DFT results

We ran r2SCAN on hexagonal CaRh3B2 in P6/mmm and found that its energy given off on taking up N2 is 2.74 eV per molecule and its mass that the first step takes up as N2 is 7.6 %.

We ran r2SCAN on monoclinic YMn8Fe4 in Cm and found that its energy given off on taking up N2 is 6.84 eV per molecule and its mass that the first step takes up as N2 is 1.9 %.

We ran r2SCAN on cubic Sc4Rh7Ge6 in Im-3m and found that its energy given off on taking up N2 is 3.97 eV per molecule and its mass that the first step takes up as N2 is 3.7 %.

We ran r2SCAN on tetragonal YZnSn2 in P4/nmm and found that its energy given off on taking up N2 is 3.89 eV per molecule and its mass that the first step takes up as N2 is 3.2 %.